Simulation summary

* the first transition state in the aqueous cleavage of the Al-N bond of AlCl2(H2O)-NHAl(OH)2(H2O) (a cluster model of AlN) by HF, 3 further explicit waters, etchant at 1 mol/L, a path on which the metal first binds the new group; at this point: Al-F forms and H transfer: ωB97M-V/SMD//B3LYP-D4 Wiberg bond index of the Al–N bond to the leaving group 0.45, intrinsic atomic orbital partial charge on the central aluminum atom 1.22 e, charge of the departing N atom in the intrinsic atomic orbital basis -1.06 e, Wiberg index for the partially formed Al-F bond 0.18